Simulation summary

Within PBEsol+D3, trigonal ordered Mg0.25Cd0.75S0.5Se0.5 (P3m1) is found to have a calculated energy band gap of 1.1 eV.